Calculated properties

With DFT (r2SCAN), we obtain for a neutral O self-interstitial (O_{i}) in Th2SiGeO8 [I-4m2, #119] (supercell size: 48 atoms, reference: pure elements) a formation energy of 1.48 eV.
Calculations on a neutral Ge self-interstitial (Ge_{i}) in Ti5Ge3 (titanium germanide) [P6_3/mcm, #193] (32-site supercell, μ_Ti at the Ti-rich limit) with PET-OMAD-S (machine-learned potential) yield a formation energy of 1.41 eV.
With DFT-PBEsol, we obtain for ordered Si0.5Ge0.5 [P-6m2, #187] (at a (0001) biaxial strain of +0.8%) an a-axis length of 3.938 angstrom and a c-axis lattice parameter of 6.425 angstrom.
Calculations on In2B2AlSb5 [C2221] with DFT-PBEsol yield a cell volume per atom of 26.1 Å3/atom.
With PBE+D3, we obtain for the (001) surface of Li2AgSn2 [I41/amd] (5.0 Å film) a mean density of states in a window of roughly ±0.2 eV centred on EF of 0.763 states/eV per atom.
Calculations on a (11-20)-oriented ordered In0.5Al0.5Sb surface [R3m, #160] (t_film = 9.1 Å) with DFT-PBE yield a surface energy per unit area of 0.41 J/m².
With DFT-PBE, we obtain for a substitutional Mo impurity at the Ti site (Mo_{Ti}) (site 2 of 2) in WTi3C4 (tungsten titanium carbide) [R-3m, #166] (1/12 substitution) a substitutional energy of 1.42 eV.
Calculations on a (10-10)-oriented ordered Sn0.5Ge0.5 surface [P6_3mc, #186] (slab thickness 7.4 Å, H-passivated) with DFT (LDA) yield an E_vac − E_VBM of 4.61 eV.